First-principles data

We ran PBE0-D3(BJ) on the gas-phase reaction Sn(OiPr)4 → SnH(OiPr)3 + Me2CO (remark: not checked against measurements) and found that its one-step enthalpy of the transition state relative to the reactants at 298 K is 174.5 kJ mol⁻¹ and its entropy of activation at 298 K and 1 bar (one step) is 18 J/(mol K).
When the gas-phase reaction ZnH(NMe2) → ZnH2 + MeN=CH2 is calculated with CCSD(T)//PBE0-D3(BJ) (remark: not checked against measurements), the one-step enthalpy of the transition state relative to the reactants at 298 K is 168.6 kJ mol⁻¹.
When the gas-phase insertion reaction of SiCl2 with TiF4 giving Ti(SiCl2F)F3 is calculated with ωB97M-V//ωB97X-D3(BJ) (remark: this method missed its lab check on activation energies; a lower saddle may exist), the enthalpy of activation at 298 K (singlet pathway, from separated reactants) is 5.0 kJ mol⁻¹.
We ran ωB97M-V//PBE0-D3(BJ) on the gas-phase reaction MoCl5 + SiH4 → MoHCl4 + SiH3Cl (remark: not checked against measurements) and found that its ΔH‡ (298 K), one step, relative to separated reactants is 52.3 kJ mol⁻¹, its ΔG‡ (298 K, 1 bar), one step, relative to separated reactants is 94 kJ mol⁻¹, its ΔG‡ (500 K, 1 bar), one step, relative to separated reactants is 123 kJ mol⁻¹ and its ΔG‡ (700 K, 1 bar), one step, relative to separated reactants is 152 kJ mol⁻¹.
We ran r2SCAN-D4//PBE0-D3(BJ) on the gas-phase reaction CoHCl → Co + HCl (remark: not checked against measurements; the saddle lies below the separated products) and found that its one-step enthalpy of the transition state relative to the reactants at 298 K is 193.4 kJ mol⁻¹.
We ran ωB97M-V//PBE0-D3(BJ) on the gas-phase reaction Rh(Me-amd)(CO)2 + H2 → RhH(CO)2 + HMe-amd (Me-amd: N,N'-dimethylacetamidinato) (remark: not checked against measurements; the saddle lies below the separated products; a lower saddle may have been missed; oxidative addition wasn't searched) and found that its ΔH‡ (298 K), one step, relative to separated reactants is 75.4 kJ mol⁻¹, its ΔG‡ (298 K, 1 bar), one step, relative to separated reactants is 113 kJ mol⁻¹, its ΔG‡ (500 K, 1 bar), one step, relative to separated reactants is 138 kJ mol⁻¹ and its ΔG‡ (700 K, 1 bar), one step, relative to separated reactants is 164 kJ mol⁻¹.
We ran PW6B95-D3(BJ)//ωB97X-D3(BJ) on the formation of RhHClI(CO)2 from RhCl(CO)2 and HI by gas-phase oxidative addition (remark: the same calculation in ωB97M-V missed its lab check on activation energies) and found that its enthalpy of activation at 298 K (singlet pathway, from separated reactants) is -53.7 kJ mol⁻¹.
We ran r2SCAN-D4//PBE0-D3(BJ) on the gas-phase reaction GeCl3(NHiPr) → GeHCl3 + HN=CMe2 (remark: not checked against measurements) and found that its one-step enthalpy of the transition state relative to the reactants at 298 K is 241.1 kJ mol⁻¹.
We ran ωB97M-V//PBE0-D3(BJ) on the gas-phase reaction GeH3Me → GeH2 + CH4 (remark: this method missed its lab check) and found that its one-step enthalpy of the transition state relative to the reactants at 298 K is 255.2 kJ mol⁻¹, its Gibbs activation energy of the one-step reaction at 298 K and 1 bar is 251 kJ mol⁻¹, its Gibbs activation energy of the one-step reaction at 500 K and 1 bar is 248 kJ mol⁻¹ and its Gibbs activation energy of the one-step reaction at 700 K and 1 bar is 246 kJ mol⁻¹.
We ran PBE0-D3(BJ)//ωB97M-V on the gas-phase reaction In(NEt2)3 + H2S → In(NEt2)2(SH) + HNEt2 (remark: not checked against measurements; the reactants first form a complex; the barrier from the reactants' complex may be much higher) and found that its ΔH‡ (298 K), one step, relative to separated reactants is -38.2 kJ mol⁻¹.
When the gas-phase ligand-exchange reaction AlF3 + SiH2Cl2 → AlClF2 + SiH2ClF is calculated with r2SCAN-D4//ωB97X-D3(BJ) (remark: not checked against measurements; the saddle lies below the separated products), the enthalpy of activation at 298 K (singlet pathway, from separated reactants) is -23.6 kJ mol⁻¹.
We ran PBE0-D3(BJ) on the gas-phase reaction BiH2(OEt) → BiH3 + MeCHO (remark: not checked against measurements) and found that its one-step enthalpy of the transition state relative to the reactants at 298 K is 190.7 kJ mol⁻¹ and its entropy of activation at 298 K and 1 bar (one step) is 0 J/(mol K).